r2SCAN meta-GGA predicts that BaNbO2N in P4mm (at 600 K) has a lattice thermal conductivity of 5.1 W/(m K), an isotopically pure lattice thermal conductivity of 5.1 W/(m K), a lattice thermal conductivity in 100 nm grains of 4.0 W/(m K), a lattice thermal diffusivity of 1.9 mm²/s, an isochoric heat capacity of 2.64 MJ/(m³ K) and a heat capacity weighted anharmonic linewidth percent of frequency of 4.0.